## ScAl7N8 in Cm, Co on Sc's site, an ordered alloy, in the growth that favours it most, with chemical potentials relative to the elements of 0 eV for Co and -3.33 eV for Sc
r²SCAN with HSE06 band edges results
remark: the host itself is unstable; the chemical potentials are unsure; not checked against measurements
formation energy at the VBM for charge state +2: -1.25 eV
formation energy at the VBM for charge state +1: -0.34 eV
formation energy at the VBM for charge state 0: 1.07 eV
formation energy at the VBM for charge state -1: 3.76 eV
formation energy at the VBM for charge state -2: 9.22 eV
ΔH<sub>f</sub> (E<sub>F</sub> = E<sub>VBM</sub> + E<sub>g</sub>/2): 1.07 eV

## hexafluoroacetylacetone (enol) adsorbed on hydroxylated bixbyite Y2O3(111), with 3.1 bridging OH per nm², coverage 0.52 per nm², intact
r²SCAN+rVV10 results
remark: at best metastable, as a reacted form is lower in r2SCAN+rVV10
shortest interfacial C-Y bond, adsorbate C to substrate Y: 2.78 Å
shortest interfacial O-Y bond, adsorbate O to substrate Y: 2.43 Å
shortest interfacial F-Y bond, adsorbate F to substrate Y: 2.54 Å
shortest interfacial C-O bond, adsorbate C to substrate O: 1.39 Å

## amorphous InGaZnO4 of low density (5.53 g/cm³), In atom (with a share of the trapped electrons; neighbours O at 2.15, 2.15, 2.15 and 2.47 Å; nearest metal In at 2.75 Å; 2.03 Å from the defect) at an O vacancy (charge 0; the missing O was bonded to 2 In and 1 Ga; nearest metals In at 1.5 Å, In at 2.0 Å, Ga at 2.9 Å, Ga at 3.2 Å and In at 3.2 Å)
r²SCAN results
remark: a learned potential made the glass
change in atomic-sphere s occupancy Δn<sub>s</sub> (same atom, with the defect minus without): 0.12

## Ge(100)-(2×1), with one H on each dimer atom, reaction Ge-H* + ZnEt2 → Ge-ZnEt* + C2H6 (ligand exchange on a hydrogen-ended surface), 1.28 nm² cell
HSE06-D3(BJ)//r²SCAN+rVV10 results
remark: not checked against measurements
adsorption energy prior to reaction, negative for binding: -0.69 eV
net reaction energy including product desorption, from separated reactants to separated products: -1.44 eV
reaction energy to the adsorbed product state, referenced to the separated reactants, before desorption: -1.68 eV
product desorption energy: 0.24 eV

## Si, germanium–boron complex (Ge<sub>Si</sub>–B<sub>Si</sub>), charge -1, C3v symmetry, local vibrational mode: the highest of 2, 2-fold degenerate
r²SCAN results
isotopic shift Δν in the harmonic approximation (¹⁰B relative to ¹¹B at the B atom of the defect): 24.5 cm-1

## ytterbium-doped ZrO<sub>2</sub>, monoclinic P21/c polymorph, 12.5% cation-site substitution, 3.12% of O sites vacant as compensation, zero pressure, one Zr<sub>28</sub>Yb<sub>4</sub>O<sub>62</sub> SQS
HSE results
remark: not checked against measurements
shortest pseudocubic lattice parameter: 5.191 Å
intermediate pseudocubic lattice parameter: 5.221 Å
long-axis lattice parameter of the pseudocubic cell: 5.335 Å

## F atom transfer from adsorbed SiHF<sub>3</sub> to the Si-terminated C54-TiSi<sub>2</sub>(111) surface, leaving SiHF<sub>2</sub>*
harmonic transition-state theory on rev-vdW-DF2 results
remark: this method missed its lab check on barriers; a lower path, on which other bonds change too, may exist
lg(k<sub>rev</sub>/s⁻¹) at 300 °C, site-normalised, unit coverages: 3.2
log10 of the probability of reaction per surface impingement from the gas at 300 °C: -11.4

## non-crystalline In-Zn oxide of metal composition In:Zn = 1:3, In atom (bonded to 5 O; 3.88 Å from the defect) at an O vacancy holding one H (charge -1; as H on metal; the missing O was bonded to 1 In and 3 Zn; nearest metals In at 1.4 Å, Zn at 1.8 Å, Zn at 2.1 Å, Zn at 2.7 Å and Zn at 3.3 Å)
r²SCAN results
remark: such values missed their lab check, which had only other elements; a learned potential made the glass; it may ionize in a larger cell; metals trap two of the electrons, and in HSE06 such forms are almost never as stable as charge +1
¹¹⁵In nuclear quadrupole coupling constant (C_Q): -220 MHz
asymmetry parameter of the nuclear quadrupole interaction: 0.77

## intermetallic Zr<sub>3</sub>Rh<sub>5</sub> in Cmcm, r2SCAN-relaxed structure, b < c < a
r²SCAN + Boltzmann transport with a constant mean free path results
remark: this method missed its lab check; the bands' parts of the mean Hall coefficient nearly cancel, so unequal scattering could change even its sign
n<sub>H</sub>(295 K) from the magnitude of the mean Hall coefficient: 19.7 ×10²² cm⁻³
μ<sub>H</sub>(295 K) per nm of mean free path: 0.124 cm2/V·s

## the gas-phase dissociative electron attachment e⁻ + SiEt(NMe2)3 → SiEt(NMe2)2 + NMe2⁻
ωB97M-V//ωB97X-D3(BJ) results
remark: not checked against measurements
thermodynamic threshold energy at 0 K: 3.78 eV

## BaTiO<sub>3</sub>(001) thin-film capacitor (polar tetragonal P4mm phase) with TiC(001) electrodes at zero bias (short circuit), 16 cation planes thick, ending in TiO2 below and BaO above, rock-salt TiC strained to fit the film, abrupt single-domain model
TASK on r²SCAN+rVV10 geometries results
remark: not checked against measurements; the electrode is strained by up to 8.2%; sensitive to the k-mesh; carriers spilled into the film in r2SCAN+rVV10, so barriers and fields reflect a pinned band edge, not the interface
ΔΦ<sub>Bn</sub> (mean of top and bottom interfaces, up minus down polarization): 0.77 eV

## SiH(NMe2)3 adsorbed on amorphous Al2O3 with 7.2 F per nm², molecular adsorbate, areal density 0.90 nm⁻²
r²SCAN+rVV10 results
remark: one small patch, and a learned potential made the glass; the surface is metastable, as it has a lower form
shortest interfacial N-Al bond, adsorbate N to substrate Al: 2.02 Å
largest change in Si–N bond distance upon adsorption: 0.123 Å
largest change in C–N bond distance upon adsorption: 0.052 Å
largest change in Si–H bond distance upon adsorption: -0.022 Å

## O vacancy near the amorphous Al<sub>2</sub>O<sub>3</sub>/amorphous InGaZn<sub>4</sub>O<sub>7</sub> interface, 1.3 Å into the amorphous Al2O3 from interface 2, total charge +2, reaction: H in the O vacancy + H on a nearby anion → the vacancy + H2
HSE results
remark: one path at one site in one model; may include a change elsewhere in the stack; not checked against measurements
activation energy for the reverse reaction, E<sub>a</sub>,r: 1.04 eV

## amorphous mixed oxide of indium, gallium and zinc in the atomic proportions 4:1:1, O atom (bonded to 3 In and 1 Zn; 2.60 Å from the defect) at an O vacancy holding two H (charge +2; as one H on metal and a hydroxyl; the missing O was bonded to 3 In and 1 Zn; nearest metals Zn at 1.9 Å, In at 2.1 Å, In at 2.2 Å, In at 2.4 Å and In at 3.6 Å)
LAK on r²SCAN geometries results
remark: such values missed their lab check; a learned potential made the glass
¹⁷O C_Q: 4.15 MHz

## the gas-phase ligand exchange Pt(MeCp)(CH3)3 + AlH3 → PtH(MeCp)(CH3)2 + AlH2(CH3)
transition-state theory with Eckart tunneling on PBE0-D3(BJ)//ωB97X-D3(BJ) results
remark: not checked against measurements
log₁₀ of the rate coefficient in cm³ molecule⁻¹ s⁻¹ at 100 °C in the high-pressure limit: -18.5
log₁₀ of the rate coefficient in cm³ molecule⁻¹ s⁻¹ at 200 °C in the high-pressure limit: -17.7
log₁₀ of the rate coefficient in cm³ molecule⁻¹ s⁻¹ at 300 °C in the high-pressure limit: -17.1
log₁₀ of the rate coefficient in cm³ molecule⁻¹ s⁻¹ at 400 °C in the high-pressure limit: -16.6

## reaction ZrBr4* → ZrBr3* + Br* on Si-terminated ZrSi2(021) (axes c < a < b)
harmonic transition-state theory on rev-vdW-DF2 results
remark: this method missed its lab check on barriers
log10(k<sub>1</sub>/s⁻¹), forward step, T = 200 °C: 9.3
log10(k<sub>1</sub>/s⁻¹), forward step, T = 300 °C: 9.9
log10(k<sub>1</sub>/s⁻¹), forward step, T = 400 °C: 10.3
lg(k<sub>rev</sub>/s⁻¹) at 300 °C, site-normalised, unit coverages: 2.1
log10 of the probability of reaction per surface impingement from the gas at 300 °C: 0.0

## the reaction Al(C2H5)I* → AlI* + C2H5* on Al-terminated γ-TiAl(110)
r²SCAN+rVV10//rev-vdW-DF2 results
remark: this method puts whole depositions too far uphill; the slab's lower magnetic state isn't used
energy change of the surface reaction, each species adsorbed on its own: 0.37 eV

## magnesium oxide MgO, hydrogen substituting for oxygen (H<sub>O</sub>), +1 charge state, excluding phonon scattering by free carriers
HSE06 (partly with r²SCAN force constants) + T-matrix and Boltzmann transport results
remark: the same calculation in r2SCAN missed its lab check on dopants that give free carriers; the defect's scattering is probably a little low
κ<sub>L</sub> at 300 K with 1 × 10¹⁷ defects/cm³: 54.9 W/m·K
κ<sub>ph</sub> (T = 300 K, n<sub>def</sub> = 1 × 10¹⁸ cm⁻³): 54.8 W/m·K
k<sub>L</sub> (300 K, defect conc. 1e19 cm⁻³): 54.2 W/m·K
k<sub>ph</sub> (300 K, defect conc. 1e20 cm⁻³): 49.5 W/m·K
lattice thermal conductivity (LTC) with 1 × 10^21 defects/cm^3 at T = 300 K: 32.4 W/m·K

## a 5-atom Ni cluster on Al(111), lowest heaped or upright form
r²SCAN+rVV10 results
shortest Ni-Ni internuclear distance in the cluster: 2.25 Å
d<sub>min</sub>(Al_surf): 2.28 Å
net spin magnetisation of the cluster by Hirshfeld partitioning: 1.2 μ_B
adhesion energy relative to the free cluster frozen in its supported geometry (positive = bound): 10.30 eV

## junction of (111)-oriented fcc iridium with (010)-oriented C2/m-phase CuAl, stacking from bottom to top, 21:2 coincidence cell, strain ≤ 1.6%, close-packed rows rotated by 3° from one crystal to the next
GGA-PBEsol results
remark: the same calculation in r2SCAN missed its lab check; an idealized interface
work of adhesion between lower iridium and upper CuAl: 4.35 J/m2

## amorphous mixed oxide of indium, gallium and zinc in the atomic proportions 3:1:2, O atom (bonded to 2 In and 1 Zn; to 2 In and 2 Zn without the defect; 1.65 Å from the defect) at an O vacancy holding two H (charge +2; as one H on metal and a hydroxyl; the missing O was bonded to 2 In and 1 Ga; nearest metals In at 2.1 Å, In at 2.4 Å, Ga at 2.4 Å, Ga at 3.2 Å and Zn at 3.5 Å)
r²SCAN results
remark: not checked against measurements; a learned potential made the glass; without the cell's charged background, about 0.2 eV higher per unit of positive charge; with the core hole its sign may differ
initial-state O 1s binding energy relative to the average for oxygen in the defect-free film: 0.14 eV
change in the atom's initial-state O 1s binding energy on introducing the defect: 0.15 eV

## gas-phase reaction ScCp2(CF3) → ScCp2 + CF3
a collision-limit estimate on PBE0-D3(BJ) results
remark: not checked against measurements
upper bound on log10(k∞/s⁻¹) at 200 °C: -13.5
upper bound on log10(k∞/s⁻¹) at 300 °C: -7.8
upper bound on log10(k∞/s⁻¹) at 400 °C: -3.9

## shorted parallel-plate capacitor made of (0001)-oriented WZ Al<sub>0.67</sub>Sc<sub>0.33</sub>N and (111)-oriented, titanium-terminated TiN electrodes, 6 cation layers thick, ordered alloy with zigzag minority-cation chains, rock-salt TiN strained to match the film, abrupt single-domain model, interface with the polarization pointing toward it
r²SCAN+rVV10 results
remark: not checked against measurements; the electrode is strained by up to 5.6%
areal number density of film Sc to electrode Ti contacts: 25.3 per nm²
shortest Sc(film)–Ti(electrode) distance: 2.77 Å
average length of interfacial contacts between Sc atoms of the film and Ti atoms of the electrode: 3.69 Å
areal number density of film Al to electrode Ti contacts: 21.7 per nm²
shortest Al(film)–Ti(electrode) distance: 3.00 Å
average length of interfacial contacts between Al atoms of the film and Ti atoms of the electrode: 3.02 Å

## Ta in place of one Si atom 4.5 Å below the Si-terminated CoSi2(111) surface
rev-vdW-DF2 results
vertical position of Ta above the clean surface's outermost atoms: -4.43 Å
Ta offset from the lattice site: 0.11 Å
shortest Ta–Co distance: 2.38 Å
shortest Ta–Si distance: 2.73 Å
Ta Bader charge: 1.17 e
largest atomic displacement in the host lattice: 0.28 Å

## aqueous cleavage of the Si-H bond of Si(SiH3)3-H (a cluster model of silicon) by acid hydrolysis with H3O⁺, direct mechanism with no adduct intermediate, 3 additional explicit waters, etchant concentration 1 mol/L
LC-ωPBE-D3(BJ)/SMD//B3LYP-D4 results
remark: this method missed its lab check; probably too high, as the hydronium must stay beside the bond
ΔG of the reactant complex vs. separated reactants (25 °C): 33.2 kJ/mol
Gibbs free energy of activation for Si–O bond formation, Si–H bond cleavage and 3 H transfers at 25 °C relative to the separated reactants: 136.7 kJ/mol
G(product complex) − G(separated reactants) at 25 °C: 10.3 kJ/mol

## Si<sub>3</sub>Ge:C (P-4m2, [C] = 7.5×10²⁰ cm⁻³, 6.25% of Ge sites), long-range-ordered alloy, regularly spaced neutral dopants, constrained to the pristine r2SCAN cell, no SO coupling
HSE06 on r²SCAN geometries results
remark: not checked against measurements
ΔE<sub>VBM</sub> (doped minus undoped, host cores aligned): -0.021 eV
band-unfolding weight of the VBM state: 95 %
C contribution to the valence band maximum: 1.4 %
CBM energy of the doped crystal relative to the pristine CBM, after alignment at the host cores: 0.011 eV
spectral weight retained by the conduction band edge: 94 %
C contribution to the conduction band minimum: 1.2 %

## lutetium silicide LuSi in Cmcm, silicon self-interstitial (Si<sub>i</sub>), in an interstitial hole (non-split), lowest formation energy among the sites found
r²SCAN results
ΔV<sub>rel</sub>, 96-site supercell: 18.4 Å3
Bader charge on the interstitial Si atom: -1.10 e

## intermetallic MoNi<sub>3</sub> in Pmmn, a < b setting
r²SCAN results
remark: not checked against measurements
electron-phonon coupling strength λ: 0.319
transport electron-phonon coupling constant λ<sub>tr</sub> along a: 0.343
λ<sub>tr</sub> (∥ b): 0.311
λ<sub>tr</sub> along the c axis: 0.336
ω<sub>ln</sub> (log-averaged phonon frequency): 21.8 meV

## amorphous HfO<sub>2</sub> with 6.7 OH per 100 Å² of surface, reaction [C2H3O2]* + Hf(OtBu)4 → OtBu* + [C2H3O2]Hf(OtBu)3* (Hf(OtBu)4 = tetrakis(tert-butoxo)hafnium) at a full inhibitor layer of acetic acid (bound by AcOH + OH* → C2H3O2* + H2O; 6.7 per nm²), supercell area 1.19 nm², p<sub>gas</sub> = 10 Pa
transition-state theory on optB88-vdW//r²SCAN+rVV10 results
remark: not checked against measurements; crowded by its periodic images; from a constrained structure, not a true saddle; one patch of a glass that a learned potential made; other bonds change too; with estimated vibrations
activation energy for reaction out of the adsorbed state from the Arrhenius equation at 250 °C: 2.15 eV
log10 of the first-order rate constant for reaction of the adsorbed species, in s⁻¹, at 250 °C: -7.6
log10(r<sub>fwd</sub> / s⁻¹) per site at 250 °C, reverse reaction neglected: -13.4

## Rb + Pd system (two neutral atoms in free space), lowest electronic state found, positive when Pd carries the partial positive charge
scalar-relativistic r²SCAN results
electric dipole moment μ(r = 0.3 Å): 4.30 D
electric dipole moment μ(r = 0.35 Å): 4.78 D
electric dipole moment μ(r = 0.4 Å): -0.12 D
electric dipole moment μ(r = 0.45 Å): 0.55 D
electric dipole moment μ(r = 0.5 Å): 3.12 D
electric dipole moment μ(r = 0.6 Å): -1.04 D

## gaseous HfCl3(OSiH3), name: trichloro(siloxo)hafnium
ωB97X-D3(BJ) results
zero-point vibrational energy: 0.905 eV

## Ni(111) with adsorbed CH<sub>3</sub>C(O)<sub>2</sub>CHC(CH<sub>3</sub>)O
rev-vdW-DF2 results
remark: some starts fell apart, so it may be short-lived
net Bader charge of the adsorbate: -1.57 e
change in work function due to adsorption of one adsorbate per 0.85 nm²: -0.91 eV
top harmonic vibrational frequency of the adsorbed species: 3037 cm-1